Simulation summary

HSE06 predicts that the (11-1) surface of BaGe2F6 in C2/c (ending in F over Ge (out of GeF), F (out of GeF), F and Ge, from the bulk band edges) has a conduction band minimum below the vacuum level of 1.74 eV.

r2SCAN+rVV10 predicts that the monoclinic V$_5$Te$_8$(001) surface in C2/m (Te-terminated, with 2 Te beneath and, on the other side, Te-terminated, with 2 V beneath) has an average surface energy of the two slab faces of 0.86 J m⁻² and an average isotropic surface stress (positive = tensile) of 0.5 N/m.

r2SCAN with HSE06 band edges predicts that a substitutional aluminum impurity at the titanium site ($\mathrm{Al_{Ti}}$) in ilmenite-type ZnTiO$_3$ in R-3 has a PL FWHM (300 K, electron capture, initial charge 0) of 0.63 eV.

r2SCAN+rVV10 predicts that rhombohedral MnPdTe$_2$ in R3m has a volume of 25.6 Å^3/atom.

HSE06 predicts that the (110) surface of Al2GeO5 in Cmcm (ending in 2 O over O, from the bulk band edges) has an ionization potential of 8.36 eV.

r2SCAN with HSE06 band edges gives a substitutional beryllium impurity at the boron site ($\mathrm{Be_{B}}$) in monoclinic Rb$_2$SbB$_3$O$_8$ in P2$_1$/c (site 4e, (x, y, z) = (0.1, 0.17, 0.71), μ limit with the lowest defect E$_{form}$) an energy of formation for net charge +1 with the electron chemical potential at the VBM of 1.51 eV, an energy of formation for net charge 0 with the electron chemical potential at the VBM of 1.84 eV and an energy of formation for net charge -1 with the electron chemical potential at the VBM of 3.49 eV.

r2SCAN predicts that BaTa4O6 in P4/mmm has a density of states at the Fermi level with spin-orbit coupling of 0.16 per eV per atom.

r2SCAN+rVV10 gives C8H8O4Zn in P-1 a layer exfoliation energy of 11.6 meV/Å², an E$_{exf}$ per atom of 9 meV per atom, a monolayer ionization energy of 5.90 eV and a 1L electron affinity of 0.70 eV.

r2SCAN gives the orthorhombic Y$_2$HfO$_5$(001) surface in Cmcm (Y-terminated, with O beneath, from the bulk band edges) a conduction band minimum below the vacuum level of -0.23 eV.

r2SCAN gives a dilute solid solution of vanadium in cubic Cu$_7$Ag in Fm-3m (remark: it replaces Ag) a solution enthalpy at the solid solubility limit of 0.17 eV, a volume change of -2.3 Å³ per solute atom and a solute magnetic moment of 2.0 μB.

r2SCAN gives the (0001) surface of Cr6C2N in P-31m (ending in half a plane of N over 2 Cr) a directionally averaged tensile surface stress of -1.5 N/m.

r2SCAN with HSE06 band edges gives a substitutional chromium impurity at the copper site ($\mathrm{Cr_{Cu}}$) in monoclinic ordered CuGaSe$_{0.5}$S$_{1.5}$ in C2 a 0–0 transition energy for electron capture starting from charge state +1 of 1.01 eV, a relaxation energy E$_{rel}$ (electron capture, initial charge +1) of 0.18 eV, an average phonon energy ⟨ħω⟩ for electron trapping at a defect of charge +1 of 26 meV, a lower limit on the Huang–Rhys factor for electron capture by a center of charge +1 of 6.9, a classical barrier height E$_b$ for radiationless electron capture at defect charge +1 of 0.97 eV and an emission peak energy for radiative electron capture in charge state +1 of 0.83 eV.